SevenNet-0 (machine-learned potential) gives monoclinic Ba₄PbSeI₂ [P2/m] a mean atomic volume of 46 Å^3/atom.